Computed values

compound; symmetry; functional; 400–700 nm absorption cross section per volume of a sphere in water in the small-particle limit [μm²/μm³]; 700–1350 nm absorption cross section per volume of a sphere in water in the small-particle limit [μm²/μm³]
Cu3FeS8; R-3; r2SCAN; 12; 12
Sn2ZnSc; P4/mmm, No. 123; r2SCAN; 14; 3.3
InZr4GeC2; P-6m2, No. 187; r2SCAN; 16; 5.3
AuCuSc2; P4/mmm, No. 123; r2SCAN; 26; 9.2
YIrB; P-6m2; r2SCAN; 16; 7.7
Pt8YCa3; R3m, No. 160; r2SCAN; 17; 5.4
Au3Rh3Sc2; Pmmm, No. 47; r2SCAN; 9.8; 4.1
Al2GaRh5; Pbam, No. 55; r2SCAN; 14; 3.9
Ga2InPd9; P4/mmm, No. 123; r2SCAN; 14; 4.6
Zr2ScAs2; P4/mbm, No. 127; r2SCAN; 13; 5.1
PdNiF2; R-3m, No. 166; r2SCAN+U+rVV10; 47; 9.1
Sc6CBi2; Fm-3m, No. 225; r2SCAN; 14; 9.2